Bi2O2IBr (Pmn21); DFT (r2SCAN); max. Γ phonon freq. (computed cell): 501.6 cm^-1; alloy formation enthalpy from the Pnma parent compounds BiOBr and BiOI: 13.41 meV/atom
PdCuSi3Ge (R3m); PET-OMat-S (machine-learned potential); max. Γ phonon freq. (computed cell): 307.5 cm^-1
Ni8MgMn3Sn4 (Pm-3m, #221); SevenNet-0 (machine-learned potential); max. Γ phonon freq. (computed cell): 240.2 cm^-1; alloy formation enthalpy from the Fm-3m parent compounds Ni2MnSn and Ni2MgSn: -5.737 meV/atom
ordered Hf0.75Zr0.25O2 (I-42m, #121); DFT-PBE; max. Γ phonon freq. (computed cell): 691.8 cm^-1; alloy formation enthalpy from the P42/nmc parent compounds HfO2 and ZrO2: 0.258 meV/atom
AlAs; SCAN; max. Γ phonon freq. (computed cell): 390.6 cm^-1
AlIn2GaP3As (Cm, #8); SevenNet-0 (machine-learned potential); max. Γ phonon freq. (computed cell): 386.2 cm^-1; alloy formation enthalpy from the Cm parent compounds In3GaP3As and Al3GaP3As: -2.729 meV/atom
ordered GaSb0.75As0.25 (P-43m, #215); PET-OMat-S (machine-learned potential); max. Γ phonon freq. (computed cell): 221.2 cm^-1; alloy formation enthalpy from the F-43m parent compounds GaAs and GaSb: 17.49 meV/atom
Sr2HfZrO6 (I4/m, #87); SevenNet-0 (machine-learned potential); max. Γ phonon freq. (computed cell): 785.4 cm^-1